{"formula": "Sc2NS", "sg": "P63/mmc", "xc": "DFT-PBEsol", "formation energy from the elements [eV atom⁻¹]": -2.04}
{"formula": "VMoIr10 intermetallic", "sg": "Imm2", "xc": "DFT-PBEsol", "formation energy from the elements [eV atom⁻¹]": -0.24}
{"formula": "Sc2CF2", "sg": "R-3m", "case": "two-dimensional crystal, 1-layer", "xc": "vdW-DF2", "remark": "doubtful: it includes the strain energy of another functional's geometry", "formation energy from the elements [eV atom⁻¹]": -2.72}
{"formula": "Ba4Pd4LiAg3Zn4", "sg": "R3m", "xc": "DFT-HSE06", "formation energy from the elements [eV atom⁻¹]": -0.47}
{"formula": "Sb2SeTe2", "sg": "P2/m", "xc": "rVV10", "formation energy from the elements [eV atom⁻¹]": -0.15}
{"formula": "NbWS2Se2", "sg": "C2/m", "case": "two-dimensional crystal, 1-layer", "xc": "rVV10", "formation energy from the elements [eV atom⁻¹]": -0.73}
{"formula": "magnesium tin iron fluoride MgSnFeF6", "sg": "C2", "xc": "r2SCAN+rVV10", "remark": "doubtful: it includes the strain energy of another functional's geometry", "formation energy from the elements [eV atom⁻¹]": -2.82}
{"formula": "Cu4PbGeS4Se2", "sg": "Cm", "xc": "PET-OMat-S (machine-learned potential)", "formation energy from the elements [eV atom⁻¹]": -0.26}
{"formula": "WMo2Cr intermetallic", "sg": "P4mm", "xc": "DFT-HSE06", "remark": "doubtful: it includes the strain energy of another functional's geometry", "formation energy from the elements [eV atom⁻¹]": 0.29}
{"formula": "Fe3Co2Pt7Ni2 intermetallic", "sg": "P4/mmm", "xc": "DFT-HSE06", "formation energy from the elements [eV atom⁻¹]": -0.46}
{"formula": "nickel silicide Ni3Si4", "sg": "R-3m", "xc": "DFT-PBEsol", "formation energy from the elements [eV atom⁻¹]": -0.48}
{"formula": "Nb8InHgAl2C4", "sg": "Imm2", "xc": "SOGGA", "remark": "doubtful: it includes the strain energy of another functional's geometry", "formation energy from the elements [eV atom⁻¹]": -0.54}
{"formula": "WRu2Zn intermetallic", "sg": "Fm-3m", "xc": "r2SCAN+SOC", "formation energy from the elements [eV atom⁻¹]": -0.17}
{"formula": "calcium magnesium oxide Ca2MgO3", "sg": "Immm", "xc": "r2SCAN+D3(BJ)", "formation energy from the elements [eV atom⁻¹]": -3.12}
{"formula": "CuAl2-type In2Cu", "xc": "DFT-PBEsol", "formation energy from the elements [eV atom⁻¹]": -0.02}
{"formula": "TaRhCu2Ni2 intermetallic", "sg": "Imm2", "xc": "DFT-PBEsol", "formation energy from the elements [eV atom⁻¹]": -0.22}